Calculated properties

- In2Ga6Se7S, 2D sheet: HISS+SOC E_vac − E_VBM 6.6 eV
- Pb2PdCl6 (P21/c), (001) facet, slab thickness = 12.1 Å: rev-vdW-DF2 E_vac − E_VBM 6.4 eV
- ZnInAsSe (R3m), (11-20) surface, 16.7 Å film: DFT (LDA) E_vac − E_VBM 5.3 eV
- Rb2TeBr4I2 (I4/m), (101) facet, slab thickness = 12.7 Å: DFT-r2SCAN E_vac − E_VBM 6.1 eV